{"formula": "Pb3SeTe2", "sg": "P4/nmm", "xc": "hybrid DFT (HSE06)", "calculated band gap [eV]": 0.9}
{"formula": "LaCo2Ga5", "sg": "Immm", "case": "(1 0 0) surface plane, slab thickness = 7.9 Å", "xc": "DFT (r2SCAN)", "WF [eV]": 4.4}
{"formula": "In3GaSb4", "sg": "Amm2", "xc": "DFT (LDA)", "volume [A^3/atom]": 34}
{"formula": "Ca2WO5", "sg": "C2", "xc": "DFT-PBEsol", "θD from the mean sound velocity [K]": 345.9}
{"formula": "Y4BiAs2Se", "sg": "P2/m", "case": "Ta substituting for Y (next to 3 As, 2 Bi and 1 Se), 1 in 16", "xc": "DFT (r2SCAN)", "substitution energy [eV]": 4.0}
{"formula": "InAl8", "sg": "I4/mmm", "xc": "DFT-PBEsol", "lattice constant a [Å]": 8.804, "c-axis length [Å]": 4.007, "theoretical density [g/cm^3]": 3.536, "mean nearest-neighbour distance [Å]": 2.816, "minimum atomic pair distance r_min [Å]": 2.768}
{"formula": "CdZn2STe2", "sg": "Imm2", "case": "bromine substitutional on sulfur, 1-in-5 replacement", "xc": "AM05", "remark": "doubtful: it includes the strain energy of another functional's geometry", "substitution energy [eV]": 0.9}
{"formula": "Mn2CrGeS6", "sg": "R3", "xc": "hybrid DFT (HSE06)", "density of states N(E) averaged over approximately EF ± 0.4 eV [states/eV per atom]": 0.172, "spin polarization P close to the Fermi level [%]": 48.90, "largest local spin magnetic moment μ_spin [Bohr magnetons]": 3.825}
{"formula": "SnS2", "sg": "Fd-3m", "case": "tellurium substitutional on sulfur, 1-in-32 replacement", "xc": "hybrid DFT (HSE06)", "calculated largest energy gap near the Fermi level [eV]": 1.701, "calculated highest occupied to lowest unoccupied eigenvalue gap [eV]": 1.701, "measured": "undoped SnS2 (hexagonal, P-3m1): band gap 2.3 eV"}
{"formula": "Y3Rh4In7", "sg": "P-1", "case": "neutral indium self-interstitial, supercell size: 28 atoms, reference: pure elements", "xc": "DFT-PBEsol", "E_form [eV]": 0.9}
{"formula": "PbClI", "sg": "P4/nmm", "case": "(1 0 0) surface plane, slab thickness = 7.1 Å", "xc": "DFT-PBEsol", "IP [eV]": 6.5}
{"formula": "FrRbO4", "sg": "C2/m", "case": "(0 1 0) surface plane, slab thickness = 6.4 Å", "xc": "DFT-PBEsol", "calculated band gap [eV]": 0.0}
{"formula": "Sr15CaSb4As4", "sg": "Imm2", "xc": "MS-PBEl", "density of states N(E) averaged over approximately EF ± 0.4 eV [states/eV per atom]": 0.462}
{"formula": "Nb5Te", "sg": "Cmmm", "case": "neutral Nb vacancy (site 3 of 3), 24-atom cell", "xc": "hybrid DFT (HSE06)", "density of states N(E) averaged over approximately EF ± 0.4 eV [states/eV per atom]": 0.620}
{"formula": "MnRuCoSn", "sg": "F-43m", "xc": "N12", "density of states N(E) averaged over approximately EF ± 0.2 eV [states/eV per atom]": 0.712, "average Fermi velocity [10⁵ m/s]": 1.624, "spin polarization P close to the Fermi level [%]": 82.48, "largest local spin magnetic moment μ_spin [Bohr magnetons]": 3.012}
{"formula": "PbSbO2I", "sg": "P21/m", "case": "(010) surface, 10.6 Å film", "xc": "AM05", "E_vac − E_CBM [eV]": 3.1}